First-principles data

[DFT-r2SCAN] Cl-doped Σ5 (310)[001] symmetric tilt grain boundary in bcc W, W-site substitution, solute areal density 1.26 nm⁻²: shortest Cl-W contact = 2.35 Å, Bader charge of the Cl solute = -0.80 e, expansion normal to the boundary relative to the clean boundary = 0.02 Å